First-principles data

Calculations on the (1 1 0) surface of La<sub>3</sub>Zn<sub>2</sub>Al (space group #123) (7.8 Å thick) with optB88-vdW (remark: doubtful) yield a density of states within about 0.2 eV of the Fermi level of 0.899 states/eV per atom.
Calculations on Rb<sub>2</sub>AcLaS<sub>4</sub> (space group #10) with CAM-B3LYP yield a computed widest gap near the Fermi level of 6.560 eV and a computed gap between filled and empty levels of 6.560 eV.